{"formula": "the gas-phase ligand exchange NbF5 + AlH(CH3)2 → NbHF4 + Al(CH3)2F", "xc": "ωB97X-D3(BJ)", "S(products) − S(reactants) at 298 K and 1 bar [J/(mol K)]": 12.9, "ΔZPVE from reactants to products [kJ/mol]": 4.1}
{"formula": "the gas-phase dissociation InBrI → InBr + I", "xc": "B2GP-PLYP-D3(BJ)//ωB97X-D3(BJ)", "remark": "not checked against measurements", "BDE at 0 K [eV]": 0.90}